Computed values

MACE-MPA-0+D3(BJ) (machine-learned potential) predicts that the Ag<sub>2</sub>CdGeSe<sub>2</sub>Te<sub>2</sub> (110) surface (space group Fmm2) (t<sub>film</sub> = 9.2 Å) has a specific surface energy of 0.56 J/m^2. PBEsol predicts that the Ti<sub>5</sub>Co<sub>7</sub> (10-10) surface (space group P-3m1) (t<sub>film</sub> = 8.2 Å) has a specific surface energy of 2.79 J/m^2. PBEsol gives the NbFe<sub>2</sub>In (110) surface (space group Fm-3m) (t<sub>film</sub> = 8.6 Å) a specific surface energy of 2.19 J/m^2. r2SCAN predicts that the RuCo<sub>4</sub>Al<sub>5</sub> (101) surface (space group P4/mmm) (t<sub>film</sub> = 11.2 Å) (remark: doubtful) has a specific surface energy of 2.63 J/m^2.